{"compound": "La3YAl4O12", "space_group": "Im-3m", "method": "r²SCAN", "highest zone-centre vibration of the computed cell [cm⁻¹]": 765.1}
{"compound": "chalcopyrite MgSiAs2", "space_group": "I-42d", "method": "WC", "highest zone-centre vibration of the computed cell [cm⁻¹]": 393.5}
{"compound": "rock-salt AgBr", "space_group": "Fm-3m", "method": "GGA-PBE", "highest zone-centre vibration of the computed cell [cm⁻¹]": 115.9}
{"compound": "HfZrSn2O8", "space_group": "P222", "method": "SevenNet-0 (machine-learned potential)", "highest zone-centre vibration of the computed cell [cm⁻¹]": 709.9}
{"compound": "Te2Se", "space_group": "P1", "method": "GGA-PBE", "highest zone-centre vibration of the computed cell [cm⁻¹]": 165.6, "energy of mixing from Te and Se in the P3121 structure [meV/atom]": -16.82}
{"compound": "ordered K0.5Na0.25Li0.25AuS", "space_group": "Imm2", "method": "GGA-PBE", "highest zone-centre vibration of the computed cell [cm⁻¹]": 344.0}
{"compound": "Na3Ag5Se4", "space_group": "P-43m", "method": "GGA-PBEsol", "highest zone-centre vibration of the computed cell [cm⁻¹]": 230.0}
{"compound": "ordered SrZr0.5Ti0.5O3", "space_group": "Fm-3m", "method": "GGA-PBE", "highest zone-centre vibration of the computed cell [cm⁻¹]": 813.7}
{"compound": "LiCaMg3B3N6", "space_group": "R-3m", "method": "r²SCAN", "highest zone-centre vibration of the computed cell [cm⁻¹]": 1851}
{"compound": "ordered GaHf0.5Zr0.5P2F", "space_group": "Imm2", "method": "PET-MAD-S 1.6+D3(BJ) (machine-learned potential)", "highest zone-centre vibration of the computed cell [cm⁻¹]": 433.1}
{"compound": "Na2AgCuI4", "space_group": "P-42m", "method": "PBE+D3", "remark": "doubtful", "highest zone-centre vibration of the computed cell [cm⁻¹]": 377.9}
{"compound": "YF3", "space_group": "Pm-3m", "method": "GGA-PBE", "highest zone-centre vibration of the computed cell [cm⁻¹]": 561.0}
{"compound": "ordered In0.5Al0.25Ga0.25As0.25Sb0.75", "space_group": "Amm2", "method": "GGA-PBEsol", "highest zone-centre vibration of the computed cell [cm⁻¹]": 322.2, "energy of mixing from In2Ga2AsSb3 and In2Al2AsSb3 in the Amm2 structure [meV/atom]": 9.330}
{"compound": "Ge2ScSb3Se4Te4", "space_group": "C222", "method": "PET-OMat-S (machine-learned potential)", "highest zone-centre vibration of the computed cell [cm⁻¹]": 220.4}
{"compound": "LiSbSeS", "space_group": "Pm", "method": "GGA-PBE", "highest zone-centre vibration of the computed cell [cm⁻¹]": 335.3}
{"compound": "AlB3N4", "space_group": "P-43m", "method": "PET-OMAD-S (machine-learned potential)", "highest zone-centre vibration of the computed cell [cm⁻¹]": 1035, "energy of mixing from BN and AlN in the F-43m structure [meV/atom]": 299.6}
{"compound": "alpha-Ga2O3", "space_group": "R-3c", "method": "GGA-PBEsol", "highest zone-centre vibration of the computed cell [cm⁻¹]": 671.4}
{"compound": "ordered Hf0.5Ti0.5O2", "space_group": "P21/m", "method": "GGA-PBEsol", "highest zone-centre vibration of the computed cell [cm⁻¹]": 988.9}
{"compound": "Sc3AlN4", "space_group": "P-43m", "method": "MACE-MPA-0 (machine-learned potential)", "highest zone-centre vibration of the computed cell [cm⁻¹]": 589.8, "energy of mixing from AlN and ScN in the F-43m structure [meV/atom]": 87.53}
{"compound": "trigonal Se", "method": "PET-OMAD-S+D3(BJ) (machine-learned potential)", "remark": "doubtful: it relaxed to a cell whose proportions differ from the given one's by over 8%", "highest zone-centre vibration of the computed cell [cm⁻¹]": 226.8}
{"compound": "Sc4InAlBN7", "space_group": "Cm", "method": "PET-OMAD-S (machine-learned potential)", "highest zone-centre vibration of the computed cell [cm⁻¹]": 1163}
{"compound": "LaYGa2O6", "space_group": "R32", "method": "SevenNet-l3i5 (machine-learned potential)", "highest zone-centre vibration of the computed cell [cm⁻¹]": 663.8}
{"compound": "Cs2AgInCl2F4", "space_group": "I4/mmm", "method": "PET-MAD-S 1.6 (machine-learned potential)", "highest zone-centre vibration of the computed cell [cm⁻¹]": 449.8}
{"compound": "zinc-blende GaAs", "method": "r²SCAN", "highest zone-centre vibration of the computed cell [cm⁻¹]": 270.1}
{"compound": "TiSi2O6", "space_group": "C2", "method": "PET-OMat-S (machine-learned potential)", "highest zone-centre vibration of the computed cell [cm⁻¹]": 1096, "energy of mixing from SiO2 and TiO2 in the P3121 structure [meV/atom]": 4.308}
{"compound": "ordered Al0.75In0.25As", "space_group": "P-43m", "method": "GGA-PBEsol", "highest zone-centre vibration of the computed cell [cm⁻¹]": 360.0}
{"compound": "Tl3SiF7", "space_group": "P4/mbm", "method": "PET-MAD-S 1.6 (machine-learned potential)", "highest zone-centre vibration of the computed cell [cm⁻¹]": 728.6}
{"compound": "ordered Ta0.25Nb0.75P", "space_group": "C2", "method": "GGA-PBEsol", "highest zone-centre vibration of the computed cell [cm⁻¹]": 410.1, "energy of mixing from NbP and TaP in the I41md structure [meV/atom]": -1.102}
{"compound": "ordered BeSe0.75S0.25", "space_group": "P-43m", "method": "LAK", "highest zone-centre vibration of the computed cell [cm⁻¹]": 633.9, "energy of mixing from BeSe and BeS in the F-43m structure [meV/atom]": 13.28}
{"compound": "ordered CdTe0.5Se0.5", "space_group": "P-4m2", "method": "PW91", "highest zone-centre vibration of the computed cell [cm⁻¹]": 161.8}
{"compound": "ordered CdTe0.5S0.5", "space_group": "P-4m2", "method": "PBE+D3(BJ)", "highest zone-centre vibration of the computed cell [cm⁻¹]": 254.4, "energy of mixing from CdTe and CdS in the F-43m structure [meV/atom]": 34.78}
{"compound": "ordered InAs0.25P0.75", "space_group": "P-43m", "method": "DFT-LDA", "highest zone-centre vibration of the computed cell [cm⁻¹]": 318.1, "energy of mixing from InAs and InP in the F-43m structure [meV/atom]": 4.403}